{"formula": "amorphous SiO2 surface with OH groups at a density of 4.1 nm⁻², following the adsorption step Ru(PhEt)(Et-chd) + O-H* → O-Ru(PhEt)(Et-chd·H)*", "case": "reaction Ru(PhEt)(Et-chd·H)* + H2 → RuH(PhEt)* + Et-chd·H2, in-plane cell area 1.45 nm²", "xc": "r2SCAN+rVV10", "remark": "one patch of a glass that a learned potential made; the precursor's own reaction is doubtful; the slab has a lower form", "H-C distance at the transition state (a bond that the reaction forms) [Å]": 1.53, "Ru-H distance at the transition state (a bond that the reaction forms) [Å]": 1.64, "H-H distance at the transition state (a bond that the reaction breaks) [Å]": 1.06, "Ru-C distance at the transition state (a bond that the reaction breaks) [Å]": 2.35, "lower bound on the transition state's imaginary frequency [cm-1]": 753, "zero-point correction to the transition-state energy (relative to the separated reactants) [eV]": 0.12}